Calculations on a single Hf atom adsorbed on TiN(111) with a complete O overlayer at the bulk-continuation N sites with r²SCAN+rVV10 (remark: an idealized termination) yield a nearest O neighbor distance in the transition-state geometry of the most favorable hop of 1.95 Å, a Δz from the clean surface's topmost atom, at the saddle point of the hop with the lowest activation energy of 1.19 Å, a Bader charge in the transition state (TS) of the easiest hop of 2.03 e and an unsigned Hirshfeld spin moment of the adatom in the transition state for the easiest hop of 0.57 μB.
With r²SCAN+rVV10, we obtain for a Sn adatom on bare MgO(100) a nearest O neighbor distance in the transition-state geometry of the most favorable hop of 2.60 Å, a Δz from the clean surface's topmost atom, at the saddle point of the hop with the lowest activation energy of 2.25 Å, a Bader charge in the transition state (TS) of the easiest hop of -0.13 e and an unsigned Hirshfeld spin moment of the adatom in the transition state for the easiest hop of 0.00 μB.
With r²SCAN+rVV10, we obtain for an isolated Zr adatom on clean anatase TiO2(101) (remark: the program warned about an electronic state) a nearest O neighbor distance in the transition-state geometry of the most favorable hop of 1.94 Å, a Δz from the clean surface's topmost atom, at the saddle point of the hop with the lowest activation energy of 0.70 Å, a Bader charge in the transition state (TS) of the easiest hop of 1.88 e and an unsigned Hirshfeld spin moment of the adatom in the transition state for the easiest hop of 0.12 μB.